substitutional Mn on Ni sites at the Σ3 (111)[1-10] STGB in CsCl-structured NiAl, 1.76 at/nm² of solute / GGA-PBEsol (remark: not checked against measurements) / ΔE_seg, most stable site, referenced to the like site in bulk NiAl (negative for binding): -0.28 eV